Computed values

When Ga(Si) in orthorhombic MnSiN2 [Pna21] (1 in 8) is calculated with DFT (PBE) (remark: doubtful), the M_tot per cell is 0.051 μ_B and the largest local magnetic moment (spin contribution) is 3.932 μ_B.

When a (11-20)-oriented trigonal TaWC surface [P3m1] (7.7 Å film) is calculated with DFT (PBE), the E_vac − EF is 3.56 eV.

When a film, in (110) orientation, of NiAl (about 14 Å thick, with Ti for the outermost Al) is calculated with DFT-LDA, the E_vac − EF is 3.99 eV.

We ran DFT (r2SCAN) on a film, in (001) orientation, of HfC (about 12 Å thick, with Zr for the outermost Hf) and found that its N(E) within ~0.2 eV of EF is 0.132 states/eV per atom.

When an ultrathin sheet of rhombohedral SnGe3I8 [R-3m] (3 layers) is calculated with DFT-LDA, the IP is 5.62 eV.

We ran RPBE on a (101)-oriented tetragonal Zr2Si surface [I4/mcm] (4.1 Å film) and found that its N(E) within ~0.2 eV of EF is 1.029 states/eV per atom.

We ran AM05 on a (11-20)-oriented rhombohedral Ga4AlP5 surface [R3m] (7.7 Å film) (remark: doubtful: it includes the strain energy of another functional's geometry) and found that its specific surface energy is 0.80 J/m².

We ran r2SCAN+D3(BJ) on the (100) surface of ReGe2 [C2/m] (16.0 Å film) (remark: doubtful: it includes the strain energy of another functional's geometry) and found that its specific surface energy is 2.02 J/m².

We ran DFT (PBEsol) on V(Ti)[0] in rhombohedral TiAlO3 [R3c] (40-atom cell, from the pure elements) and found that its defect formation enthalpy ΔHf is 0.62 eV.

We ran AM05 on the (010) surface of TiTaSi4 [Amm2] (7.1 Å film) and found that its E_vac − EF is 4.61 eV.

We ran DFT-LDA on a (100)-oriented monoclinic RuCoGeSi surface [P21] (9.2 Å film) (remark: doubtful) and found that its E_vac − EF is 4.58 eV.

When V(O)[0] in rutile-type SiO2 (24-atom cell, O-rich) is calculated with DFT (r2SCAN) (remark: doubtful: it includes the strain energy of another functional's geometry), the defect formation enthalpy ΔHf is 7.02 eV.